DFT results

rSCAN gives Pb2MoWO8 (I-4) (remark: doubtful: it includes the strain energy of another functional's geometry) an energy of mixing from PbWO4 and PbMoO4 in the I41/a structure of 0.166 meV/atom.